DFT results

compound	symmetry	functional	result
copper zinc titanium sulfide (Cu₂ZnTiS₄)	I4̄2m	PBE0	theoretical energy band gap 2.39 eV
zirconium titanium nitride (ZrTi₇N₄)	Cm	PET-OMat-S (machine-learned potential)	Voigt–Reuss–Hill shear modulus 114.5 GPa; aggregate Young's modulus Y (VRH) 286.3 GPa